Simulation summary

Ti₆N in P3̄1m, #162; r2SCAN; bulk elastic modulus 140 GPa
LaRuSi in P4/nmm, #129; r2SCAN; bulk elastic modulus 70 GPa
Zn₂Sn₂AsP₃ in C2, #5; r2SCAN; bulk elastic modulus 71 GPa
CrB-type ScSi; r2SCAN; bulk elastic modulus 107 GPa
Y5Hf3N8 in R-3m; r2SCAN; bulk elastic modulus 209 GPa
MnNi₇ in Fm3̄m, #225; r2SCAN; bulk elastic modulus 205 GPa
Ti3C2 in P-3m1, no spin; r2SCAN; bulk elastic modulus 166 GPa
Ba₆SbP₃ in P2₁/m, #11; r²SCAN+rVV10; bulk elastic modulus 30 GPa